| compound | symmetry | theory | mixing energy relative to KNaPdAs2 and KNaPtAs2 in the Cmcm structure [meV per atom] |
|---|---|---|---|
| K2Na2PdPtAs4 | C2/m | r²SCAN | -3.147 |